Task: estimate the DFT (PBEsol) result for a (010) slab of PtNiGe2 [P2_1/m] (7.2 Å film).
Answer: average nearest-neighbor distance 2.366 angstrom, film thickness (nucleus to nucleus) 5.533 angstrom and shortest interatomic distance 2.305 angstrom

Task: estimate the DFT (PBEsol) result for the (110) surface of SnGeSSe [Pmc21] (11.7 Å film).
Answer: average nearest-neighbor distance 2.498 angstrom, film thickness (nucleus to nucleus) 10.21 angstrom and shortest interatomic distance 2.349 angstrom

Task: estimate the DFT (PBEsol) result for a (100) slab of SrCu2O3 [Pmmn] (7.9 Å film).
Answer: average nearest-neighbor distance 1.982 angstrom, film thickness (nucleus to nucleus) 6.048 angstrom and shortest interatomic distance 1.863 angstrom

Q: What does DFT (PBE) give for a (110) slab of osbornite (TiN) (9.0 Å film)?
A: The average nearest-neighbor distance is 2.048 angstrom, the film thickness (nucleus to nucleus) is 7.438 angstrom and the shortest interatomic distance is 1.991 angstrom.

Q: What does DFT (LDA) give for a (11-20) slab of akimotoite (MgSiO3) (7.1 Å film)?
A: The average nearest-neighbor distance is 1.754 angstrom, the film thickness (nucleus to nucleus) is 6.620 angstrom and the shortest interatomic distance is 1.602 angstrom.

Q: What does DFT (PBE) give for a (10-10) slab of Nb2AlC MAX phase [P6_3/mmc] (13.5 Å film)?
A: The average nearest-neighbor distance is 2.324 angstrom, the film thickness (nucleus to nucleus) is 12.16 angstrom and the shortest interatomic distance is 2.117 angstrom.

Q: What does DFT (PBE) give for the (100) surface of SnGe [Fmmm] (11.0 Å film)?
A: The average nearest-neighbor distance is 2.727 angstrom, the film thickness (nucleus to nucleus) is 8.398 angstrom and the shortest interatomic distance is 2.573 angstrom.

Task: estimate the PBE+D3(BJ) result for an isolated sheet of SO6I2 [C2/c] (2 layers).
Answer: average nearest-neighbor distance 1.720 angstrom, vertical height h between the lowest and highest atoms 6.053 angstrom and average layer-to-layer distance 4.215 angstrom

Q: What does PBE+D3(BJ) give for a sheet of YTaSe6 [Pm] (1 layer)?
A: The average nearest-neighbor distance is 2.597 angstrom, the vertical height h between the lowest and highest atoms is 6.825 angstrom, the cell length a is 3.608 angstrom and the unit cell dimension b is 5.270 angstrom.

Q: What does rev-vdW-DF2 give for an isolated sheet of 2H-WTe2 (4 layers)?
A: The average nearest-neighbor distance is 2.742 angstrom, the vertical height h between the lowest and highest atoms is 24.82 angstrom and the average layer-to-layer distance is 7.059 angstrom.

Task: estimate the DFT (PBEsol) result for a (11-20) slab of GeSb2Se4 [R-3m] (7.6 Å film).
Answer: average nearest-neighbor distance 2.512 angstrom, film thickness (nucleus to nucleus) 8.324 angstrom and shortest interatomic distance 2.413 angstrom

Task: estimate the DFT (LDA) result for the (100) surface of Co3Al8 [C2/m] (12.1 Å film).
Answer: average nearest-neighbor distance 2.406 angstrom, film thickness (nucleus to nucleus) 11.05 angstrom and shortest interatomic distance 2.376 angstrom

Task: estimate the DFT (PBE) result for a (100) slab of NbW2Si6 [C2/m] (4.0 Å film).
Answer: average nearest-neighbor distance 2.437 angstrom, film thickness (nucleus to nucleus) 2.815 angstrom and shortest interatomic distance 2.301 angstrom

Task: estimate the DFT (PBEsol) result for a (101) film of MoNi (about 11 Å thick ({111} on the underlying cubic axes), with Ag for the outermost Ni).
Answer: average nearest-neighbor distance 2.534 angstrom, vertical height h between the lowest and highest atoms 9.941 angstrom and nearest-neighbour separation between a substitutional atom and the host film 2.762 angstrom

Q: What does DFT (PBEsol) give for a (010) slab of TaWSi4 [Cmmm] (12.0 Å film)?
A: The average nearest-neighbor distance is 2.565 angstrom, the film thickness (nucleus to nucleus) is 10.38 angstrom and the shortest interatomic distance is 2.541 angstrom.

Q: What does DFT (PBEsol) give for the (110) surface of YPtCd [I4mm] (12.9 Å film)?
A: The average nearest-neighbor distance is 2.848 angstrom, the film thickness (nucleus to nucleus) is 10.51 angstrom and the shortest interatomic distance is 2.781 angstrom.

Task: estimate the DFT (PBEsol) result for the (11-20) surface of PdSe [P63/mmc] (5.7 Å film).
Answer: average nearest-neighbor distance 2.508 angstrom, film thickness (nucleus to nucleus) 3.719 angstrom and shortest interatomic distance 2.505 angstrom

Q: What does DFT (PBE) give for a (100) slab of Ni2GeSi [Pmn2_1] (6.8 Å film)?
A: The average nearest-neighbor distance is 2.298 angstrom, the film thickness (nucleus to nucleus) is 5.230 angstrom and the shortest interatomic distance is 2.247 angstrom.

Q: What does PBE+D3(BJ) give for an isolated sheet of CdI2-type HfS2 (1 layer)?
A: The average nearest-neighbor distance is 2.541 angstrom, the vertical height h between the lowest and highest atoms is 2.908 angstrom and the cell length a is 3.609 angstrom.

Q: What does DFT (PBE) give for a (10-10) slab of wurtzite GaAs [P6_3mc] (10.5 Å film)?
A: The average nearest-neighbor distance is 2.451 angstrom, the film thickness (nucleus to nucleus) is 8.719 angstrom and the shortest interatomic distance is 2.391 angstrom.

Task: estimate the DFT (r2SCAN) result for the (110) surface of RuNi [P4/mmm] (9.1 Å film).
Answer: average nearest-neighbor distance 2.507 angstrom, film thickness (nucleus to nucleus) 7.161 angstrom and shortest interatomic distance 2.475 angstrom

Task: estimate the DFT (PBEsol) result for a (100) slab of Pd2GeSi [P2_1] (4.9 Å film).
Answer: average nearest-neighbor distance 2.458 angstrom, film thickness (nucleus to nucleus) 3.350 angstrom and shortest interatomic distance 2.396 angstrom

Task: estimate the DFT (PBEsol) result for a (111) slab of antifluorite Mg2Si (11.0 Å film).
Answer: average nearest-neighbor distance 2.701 angstrom, film thickness (nucleus to nucleus) 8.757 angstrom and shortest interatomic distance 2.667 angstrom

Task: estimate the DFT (r2SCAN) result for the (010) surface of MgGeP2 [Pna21] (12.2 Å film).
Answer: average nearest-neighbor distance 2.343 angstrom, film thickness (nucleus to nucleus) 10.89 angstrom and shortest interatomic distance 2.184 angstrom